Calculated properties

Calculations on the point defect Pt_Ga in GaAs (charge state +1) with DFT (PBEsol) (remark: rough, as its electronic state depends on the k-points) yield a nearest-neighbor Pt–As distance (4 As atoms) of 2.41 Å.